Calculations on Br4 Cl2 K1 Mg1 Sb1 [C2] with PBEsol+D3(BJ) (remark: doubtful: it relaxed to a cell whose proportions differ from the given one's by over 8%) yield a frequency of the highest optical mode at Γ in the computed cell of 323.6 cm^-1.